DFT results

At the HISS level, P_C associated with H near the interface of SiO2 on 4H-SiC(11-20) (2.1 Å deep in the 4H-SiC, measured from interface 1) (remark: one site in one model; a metastable level in HSE06; the same calculation in HSE06 missed its lab check) shows a thermodynamic transition level ε(-1/-2) relative to the 4H-SiC valence band maximum of 3.31 eV.